Compound & Space group & System & Method & Remark & Hole eff. mass (directional harmonic avg.) [m0] \\
\hline
Pb₄ZnSSe₄ & R3m & - & GGA-PBEsol & - & 0.575 \\
ordered Mg₀.₆Zn₀.₄Se₀.₄Te₀.₆ & Imm2 & - & mBJ & - & 0.551 \\
PbZn₄SSe₄ & R3m & - & r²SCAN & - & 0.438 \\
ordered BaS₀.₂Se₀.₈ & Immm & - & LDA & - & 0.436 \\
Ga₂AlPAs₂ & Imm2 & - & PBEsol+D3(BJ) & - & 0.173 \\
stannite Cu2ZnSiS4 & I-42m & - & AK13 & - & 0.858 \\
ordered Ba₂AsBr₀.₅I₀.₅ & R3̄m & - & r²SCAN & doubtful & 1.480 \\
ordered Cs₀.₅Rb₀.₅LiSe & P4mm & - & r²SCAN & - & 0.986 \\
Rb₂GeF₄Br₂ & I4/mmm & - & PBEsol+D3(BJ) & - & 3.327 \\
TiVSn₂O₈ & Immm & - & PBEsol+U & doubtful & 2.883 \\
ZnSnPAs & I2₁2₁2₁ & - & rev-vdW-DF2 & doubtful: the gap is so narrow that the bands may be inverted & 0.067 \\
LuSbBr₆ & C2 & - & MS-B86bl & - & 2.205 \\
ordered CuAl₀.₅Ga₀.₅O₂ & P3̄m1 & (1,1) superlattice & revTPSS & doubtful & 4.144 \\
ordered Ga₀.₂Al₀.₈As & I4̄m2 & - & r²SCAN & - & 0.241 \\
Bi₆O₈S & R3̄ & - & LDA & doubtful & 1.511 \\
InSc2Al2N5 & Imm2 & - & SG4 & doubtful & 1.093 \\